DFT results

According to rev-vdW-DF2, ordered Ba<sub>0.5</sub>Ca<sub>0.5</sub>PAs [P-1] (remark: doubtful: it includes the strain energy of another functional's geometry) has an energy relative to the composition-weighted average of BaPAs and CaPAs in their P21/m forms of 46.60 meV/atom. According to HSE06, ordered Ba<sub>0.25</sub>Ca<sub>0.75</sub>PAs [Cm] (remark: doubtful: it includes the strain energy of another functional's geometry) has an energy relative to the composition-weighted average of BaPAs and CaPAs in their P21/m forms of 28.01 meV/atom.